Simulation summary

ordered LaMg$_{0.5}$Zn$_{0.5}$ (space group P4/mmm); PW91 (remark: doubtful: it includes the strain energy of another functional's geometry); mixing energy relative to LaZn and LaMg in the Pm$\bar{3}$m structure: 27.77 meV per atom
ordered LaMg$_{0.75}$Zn$_{0.25}$ (space group Im$\bar{3}$m); PW91 (remark: doubtful: it includes the strain energy of another functional's geometry); mixing energy relative to LaZn and LaMg in the Pm$\bar{3}$m structure: 20.13 meV per atom